We ran hybrid DFT (HSE06) on In_Si defect near the interface between amorphous SiO2 and the amorphous InGaZnO4 beneath it (5.8 Å into the amorphous SiO2 from interface 2, at a site bonded to 4 O) (remark: one site in one model; shallow levels aren't counted) and found that its equilibrium charge state for E_F = E_VBM of a-InGaZnO4 is 2 e and its charge state of lowest formation energy at the conduction band minimum of amorphous InGaZnO4 is -1 e.

When C_O-H complex near the a-HfO2/a-InGaZnO4 interface (3.1 Å into the amorphous InGaZnO4 from interface 1) is calculated with TASK (remark: one site in one model; shallow levels aren't counted; the passivant doesn't stay bonded at the defect; includes a wider rearrangement of the stack; its depth differs with its charge), the equilibrium charge state for E_F = E_VBM of a-InGaZnO4 is 7 e and the charge state of lowest formation energy at the conduction band minimum of amorphous InGaZnO4 is -1 e.

We ran HISS on V_O + N near the interface of a-Al2O3 on a-InGaZnO4 (6.4 Å into the amorphous InGaZnO4 from interface 1) (remark: one site in one model; shallow levels aren't counted; the passivant doesn't stay bonded at the defect; the defect moves or rebonds away from this site; includes a wider rearrangement of the stack; a more oxidized form may be more stable; its depth differs with its charge) and found that its equilibrium charge state for E_F = E_VBM of a-InGaZnO4 is 5 e.